Within DFT-PBE, Na2PtAs2 in No. 63 is found to have a formation energy of -0.4 eV per atom.
GdRh5H3 in P-6m2 was studied in DFT (r2SCAN), where its largest atomic moment equals 6.94 μB, its magnetisation equals 0.00 T, its size of the spin polarisation at Fermi level equals 0.0 % and its lead of parallel spins over the best other order equals -2 meV per magnetic atom.
Rb2TlPdCl5 in Cmmm was studied in DFT (r2SCAN), where its calculated least direct gap equals 0.90 eV.
Within hybrid DFT (HSE06), Cs2SiBr6 in No. 225 is found to have a calculated band gap of 2.7 eV.
Lu2TaO4(AsO4) in No. 13 was studied in DFT (r2SCAN), where its net magnetic moment equals 0.0 μB per atom.
GdTe2O5Cl in No. 123 was studied in r²SCAN+rVV10, where its net magnetic moment equals 0.0 μB per atom.
V5ZnB4 in No. 83 was studied in DFT-PBE, where its density equals 6.07 g/cm³, its energy above competing phases equals 112 meV/atom, its cohesive energy equals 5.90 eV/atom and its states at Fermi level equals 0.55 per eV per atom.
Within r²SCAN+rVV10, LaH2Br in R-3m is found to have a density of 4.94 g/cm³, an energy above competing phases of -14 meV/atom and a cohesive energy of 3.88 eV/atom.